{"formula": "Ca2LaAlN", "sg": "P2/m", "case": "Fe substituting for Al, 1 in 6", "xc": "r2SCAN+rVV10", "density of states within about 0.4 eV of the Fermi level [states/eV per atom]": 0.644, "spin polarisation near the Fermi level [%]": -6.57, "net spin moment of the cell [μB]": 0.476, "largest spin moment on one atom [μB]": 2.826}
{"formula": "stannite Cu2CdSnTe4", "case": "Zn_Cd, 1/4 substitution", "xc": "HISS", "calculated gap between filled and empty levels [eV]": 0.892}
{"formula": "monoclinic Au4Sn2Sb (gold tin antimonide)", "sg": "P2_1/m", "case": "Ag_Au (7-fold site), 1/16 substitution", "xc": "PET-MAD-S 1.6 (machine-learned potential)", "substitution energy [eV]": 0.34}
{"formula": "rhombohedral ZnAlPS (11-20) surface", "sg": "R3m", "case": "17.2-Å-thick slab", "xc": "HSE06", "mean distance to the nearest neighbour [Å]": 2.312, "distance between the film's outermost nuclei [Å]": 15.87, "shortest distance between two atoms [Å]": 2.227}
{"formula": "Mo2O2I7Cl", "sg": "P1", "xc": "PBEsol+DMFT", "largest lasting moment of a d shell in the paramagnet [μB]": 0.215, "largest instantaneous moment of a d shell [μB]": 1.750, "mass enhancement of the quasiparticles": 1.094}
{"formula": "bridgmanite (MgSiO3)", "sg": "Pnma", "case": "Pt substituting for Mg, 1 in 8", "xc": "PBEsol", "substitution energy [eV]": 9.15}
{"formula": "monoclinic intermetallic Y3Au4Ga2 (010) surface", "sg": "C2/m", "case": "4.5-Å-thick slab", "xc": "r2SCAN", "surface energy [J/m²]": 1.26}
{"formula": "orthorhombic SrNiF4 (strontium nickel fluoride)", "sg": "Cmc2_1", "case": "(010) surface plane, 7.2-Å-thick slab", "xc": "r2SCAN", "remark": "not the ground state", "ionization potential [eV]": 6.36}
{"formula": "monoclinic LaGaSbBi", "sg": "P2_1", "case": "P_Bi, 1/8 substitution", "xc": "PBEsol", "substitution energy [eV]": 0.01}
{"formula": "TiHg", "case": "(101) film, about 14 Å thick, with Pd for the outermost Hg", "xc": "r2SCAN", "calculated band gap [eV]": 0.00}
{"formula": "rhombohedral intermetallic CaLa3In8", "sg": "R3m", "xc": "MACE-MPA-0 (machine-learned potential)", "shear modulus (Hill average) [GPa]": 23.83, "Young's modulus (Hill average) [GPa]": 60.44, "elastic constant C11 [GPa]": 75.60, "elastic constant C12 [GPa]": 27.73, "elastic constant C13 [GPa]": 26.60, "elastic constant C33 [GPa]": 77.61}
{"formula": "WSb2S", "sg": "C2/m", "xc": "PBEsol", "lowest optical phonon at the zone centre (negative if imaginary) [cm⁻¹]": 34.60}
{"formula": "hexagonal lanthanum fluorosulfide (11-20) surface", "sg": "P-6m2", "case": "8.2-Å-thick slab", "xc": "PBEsol", "electron affinity [eV]": 3.35}
{"formula": "orthorhombic intermetallic Mn2Co3Al", "sg": "Cmmm", "xc": "PBEsol", "lowest optical phonon at the zone centre (negative if imaginary) [cm⁻¹]": 146.8}
{"formula": "hexagonal MgV4GaC2 (magnesium vanadium gallium carbide)", "sg": "P-6m2", "case": "(11-20) surface plane, 5.8-Å-thick slab", "xc": "r2SCAN", "surface energy [J/m²]": 2.64}
{"formula": "SrNiSi", "sg": "P213", "case": "(110) surface, 8.8 Å film", "xc": "HSE06", "work function [eV]": 2.36}
{"formula": "rhombohedral Sc3Hf5P8 (scandium hafnium phosphide)", "sg": "R-3m", "xc": "HSE06", "elastic constant C33 [GPa]": 213.6, "elastic constant C44 [GPa]": 113.1, "Poisson's ratio (Hill average)": 0.237}
{"formula": "monoclinic Cu2SbTe3", "sg": "Cc", "case": "Co_Cu (site 1 of 2), 1/12 substitution", "xc": "r2SCAN", "density of states within about 0.4 eV of the Fermi level [states/eV per atom]": 0.457}
{"formula": "monoclinic Zr3Nb2N5 (zirconium niobium nitride)", "sg": "C2/m", "xc": "HSE06", "remark": "doubtful: it includes the strain energy of another functional's geometry", "energy of formation [eV per atom]": -1.54}
{"formula": "hexagonal Nb3SnS6 (niobium tin sulfide)", "sg": "P6_322", "case": "Ta_Nb (site 2 of 2), 1/12 substitution", "xc": "HSE06", "density of states within about 0.4 eV of the Fermi level [states/eV per atom]": 0.253}
{"formula": "FrRbCu2Te2", "sg": "Cm", "case": "Mn substituting for Cu (site 1 of 2), 1 in 12", "xc": "PBEsol", "substitution energy [eV]": 1.19}
{"formula": "orthorhombic MgCd2SSe2", "sg": "Imm2", "xc": "PBEsol", "shear modulus (Hill average) [GPa]": 15.93, "Young's modulus (Hill average) [GPa]": 43.45, "Poisson's ratio (Hill average)": 0.364, "longitudinal speed of sound in a polycrystal [km/s]": 4.001, "transverse speed of sound in a polycrystal [km/s]": 1.853}
{"formula": "rhombohedral intermetallic SrPt4Ga2Al", "sg": "R-3m", "xc": "HSE12s", "density of states within about 0.4 eV of the Fermi level [states/eV per atom]": 0.316}
{"formula": "tetragonal ZrNiGe2 (zirconium nickel germanide)", "sg": "P4/nmm", "case": "v_Zr^{0}, 32-atom supercell, referenced to the pure elements", "xc": "LDA", "remark": "doubtful: it includes the strain energy of another functional's geometry", "defect formation energy [eV]": 4.13}
{"formula": "tetragonal intermetallic MgZrZn2 (110) surface", "sg": "P4/mmm", "case": "4.4-Å-thick slab", "xc": "r2SCAN", "mean distance to the nearest neighbour [Å]": 2.774, "distance between the film's outermost nuclei [Å]": 3.033, "shortest distance between two atoms [Å]": 2.762}
{"formula": "YMnFeSi2", "sg": "I-4m2", "xc": "r2SCAN", "density of states within about 0.2 eV of the Fermi level [states/eV per atom]": 0.337, "spin polarisation near the Fermi level [%]": 0.25, "largest spin moment on one atom [μB]": 2.828}
{"formula": "orthorhombic V2MoGe6 (vanadium molybdenum germanide)", "sg": "C222", "case": "(001) surface plane, 13.2-Å-thick slab", "xc": "r2SCAN", "net moment [μB per atom]": 0.29}
{"formula": "orthorhombic PtTe5 (platinum telluride)", "sg": "Cmmm", "xc": "MS-B86bl", "remark": "doubtful: it includes the strain energy of another functional's geometry", "energy of formation [eV per atom]": -0.17}
{"formula": "orthorhombic Y2Pt3PdGe4 (yttrium platinum palladium germanide)", "sg": "C222", "case": "Ag_Pt (4-fold site), 1/9 substitution", "xc": "optPBE-vdW", "remark": "doubtful: it includes the strain energy of another functional's geometry", "substitution energy [eV]": 1.27}
{"formula": "RuCuAl2", "sg": "Fm-3m", "case": "(110) surface, 6.3 Å film", "xc": "HSE06", "density of states within about 0.2 eV of the Fermi level [states/eV per atom]": 0.316}
{"formula": "CuAl2O4", "sg": "Fd-3m", "case": "Nb substituting for Al, 1 in 8", "xc": "PBEsol", "density of states within about 0.4 eV of the Fermi level [states/eV per atom]": 0.461, "spin polarisation near the Fermi level [%]": -58.75, "net spin moment of the cell [μB]": 2, "largest spin moment on one atom [μB]": 0.420}
{"formula": "Y2MnCuC", "sg": "P4/mmm", "case": "neutral Cu vacancy, 30-atom cell", "xc": "PBEsol+DMFT", "remark": "not the ground state", "largest lasting moment of a d shell in the paramagnet [μB]": 2.533, "largest instantaneous moment of a d shell [μB]": 2.963}